Calculated properties

At the PBE0-D3(BJ) level, the gas-phase reaction Sn(OtBu)2 → Sn(OH)(OtBu) + Me2C=CH2 shows a modulus of the imaginary harmonic frequency of the transition structure of 1643 cm-1, a r‡(C···H), breaking of 1.303 Å, a r‡(O···C), breaking of 2.087 Å and a r‡(O···H), forming of 1.335 Å.
According to PBE0-D3(BJ), the gas-phase reaction Mo(CH2CHCH2)4 → Mo(CH2CHCH2)2(CH2CHCH) + CH3CHCH2 has a magnitude of the imaginary vibrational wavenumber at the saddle point of 533 cm-1, a d(C–H) at the transition state for the bond being cleaved of 1.806 Å, a d(Mo–C) at the transition state for the bond being cleaved of 2.445 Å and a d(C–H) at the transition state for the incipient bond of 1.227 Å.
According to PBE0-D3(BJ), the gas-phase reaction SnCl3(NEt2) → SnCl3(NHEt) + C2H4 has a modulus of the imaginary harmonic frequency of the transition structure of 1238 cm-1, a r‡(C···H), breaking of 1.672 Å, a r‡(N···C), breaking of 1.538 Å and a r‡(N···H), forming of 1.157 Å.
At the PBE0-D3(BJ) level, the gas-phase reaction Ti(OtBu)4 → Ti(OH)(OtBu)3 + Me2C=CH2 shows a modulus of the imaginary harmonic frequency of the transition structure of 952 cm-1, a r‡(C···H), breaking of 1.191 Å, a r‡(O···C), breaking of 2.376 Å and a r‡(O···H), forming of 1.568 Å.